r²SCAN+rVV10 gives the reaction O-[C6H11]* + Ru(EtCp)2 → O-Ru(EtCp)* + [C6H11]EtCp (Ru(EtCp)2 = bis(ethylcyclopentadienyl)ruthenium) at a full inhibitor layer of 3-hexyne (bound by hexyne + H* → C6H11*; 2.5 per nm²) on amorphous HfO2 surface with an OH density of 6.7 nm⁻² (simulation cell cross-section 1.19 nm²) (remark: an unconfirmed saddle; one patch of a glass that a learned potential made) an interatomic distance of the reacting C–C pair in the TS geometry of 2.05 Å, a length of the reacting Ru–O bond in the transition-state structure of 2.17 Å, a length of the reacting C–O bond in the transition-state structure of 1.41 Å, a minimum reacting Ru-C separation at the transition state among 5 of 2.14 Å and a largest of 5 reacting Ru–C interatomic distances at the saddle point of 3.03 Å.